Calculated properties

[DFT-LDA] rock-salt scandium monoselenide: N(E) within ~0.2 eV of E_F = 0.560 states/eV per atom, average electron speed at the Fermi level = 6.971 10⁵ m/s
[rSCAN] Ti₂PdPt [Pmm2]: N(E) within ~0.2 eV of E_F = 0.923 states/eV per atom, average electron speed at the Fermi level = 3.497 10⁵ m/s
[DFT (PBE)] ZrVSi₂ [Pmc2₁]: N(E) within ~0.2 eV of E_F = 0.671 states/eV per atom
[DFT (PBEsol)] Pt₂SbAs [P6̄m2], (0001) in-plane biaxial strain of +2%, no out-of-plane cell relaxation (remark: doubtful: the average over energy may be far from the value at the Fermi level itself, and can even change the other way): N(E) within ~0.2 eV of E_F = 0.483 states/eV per atom